DFT results

| compound | space group | system | theory | remark | surface energy [J/m²] |
|---|---|---|---|---|---|
| MgGe3P2 | I-4m2 | (116) surface | r²SCAN | - | 0.80 |
| cubic BeS3 (211) surface | I-43m | - | r²SCAN | may be polar | 0.32 |
| hexagonal La3PdGa3Si2 (11-21) surface | P-62m | - | r²SCAN | - | 1.01 |
| orthorhombic V2C (vanadium hemicarbide) | Pbcn | (121) slab | r²SCAN | - | 3.12 |
| tetragonal AgZnAuI4 (100) surface | I-4 | - | r²SCAN | - | 0.07 |
| K2IrVO6 | Fm-3m | (221) surface | r²SCAN | perhaps lowered by a distortion | 0.52 |
| hexagonal LuTaP2 (10-12) surface | P6_3/mmc | - | r²SCAN | - | 1.79 |
| Nb12SnGe3 | Fm-3 | (312) surface | r²SCAN | - | 2.07 |
| rhombohedral Ca2Cu9Zn8 (10-11) surface | R-3m | - | r²SCAN | - | 1.20 |
| cubic Zn3BeS4 (310) surface | P-43m | - | r²SCAN | - | 0.83 |
| thiospinel CoRh2S4 (331) surface | - | - | r2SCAN+rVV10 | may be polar | 1.38 |
| rocksaline MgMoN2 (10-14) surface | - | - | r²SCAN | - | 2.86 |
| monoclinic TlSb2I3 (001) surface | C2/m | - | r2SCAN+rVV10 | - | 0.15 |
| cubic VMn2Fe (100) surface | Fm-3m | - | r²SCAN | - | 1.88 |
| triclinic PbBi6O12 (120) surface | P-1 | - | r²SCAN | - | 0.50 |
| hexagonal Co3Ni (30-31) surface | P6_3/mmc | - | r²SCAN | - | 2.60 |
| MnGeO4 | Cmmm | (100) surface | r²SCAN | - | 1.29 |
| tetragonal AgAuGa2Te4 (110) surface | I-4 | - | r2SCAN+rVV10 | - | 0.36 |
| monoclinic Co3Si2P4 (100) surface | P2_1/c | - | r²SCAN | - | 1.42 |
| rhombohedral Ca2Nd2O3N (01-18) surface | R-3m | - | r²SCAN | - | 0.90 |
| monoclinic Pd5Au2O8 (001) surface | C2/m | - | r²SCAN | may be polar | 1.22 |
| rhombohedral TaW6 (21-37) surface | R-3m | - | r2SCAN+D4 | - | 3.96 |
| Ir2Pt6BeSi3 | F-43m | (100) surface | r²SCAN | - | 2.07 |
| LaIrSb3 | Pbcm | (210) surface | r²SCAN | - | 0.86 |
| hexagonal InSn4 (20-21) surface | P6/mmm | - | r²SCAN | - | 0.40 |
| trigonal Pt2Ag (01-11) surface | P-3m1 | - | r2SCAN+rVV10 | - | 1.80 |
| monoclinic WO3 (tungstia) | P2_1/c | (201) slab | r²SCAN | perhaps lowered by a distortion | 0.50 |
| orthorhombic KLiC2 (011) surface | Pnma | - | r2SCAN+rVV10 | - | 0.46 |
| rhombohedral Ir4Sb9As3 (12-32) surface | R3 | - | r2SCAN+rVV10 | may be polar | 1.34 |
| rhombohedral Ba6N2Se3 (11-20) surface | R-3c | - | r²SCAN | - | 0.47 |
| kesterite Ag2FeSnS4 (100) surface | - | - | r²SCAN | - | 0.63 |
| orthorhombic Cs3BiTe3 (111) surface | Pnma | - | r2SCAN+rVV10 | - | 0.19 |